{"compound": "nitrogen substituting for oxygen in amorphous InGaZnO4 generated with a cooling rate of 3 K/ps", "system": "nearest neighbors of the original O atom: Ga (1.85 Å), Zn (1.96 Å), In (2.16 Å), In (2.38 Å)", "method": "HSE06 (relaxed in HSE06)", "remark": "a learned potential made the glass; not checked against measurements, and a related check on crystals missed; one site in one model", "charge-state transition level (+/0) under the CBM [eV]": 0.91, "charge-state transition level (0/−) under the CBM [eV]": 1.72, "charge-state transition level (+/−) referenced to the VBM [eV]": 1.28, "charge-state transition level (+/0) referenced to the VBM [eV]": 1.68, "charge-state transition level (0/−) referenced to the VBM [eV]": 0.88}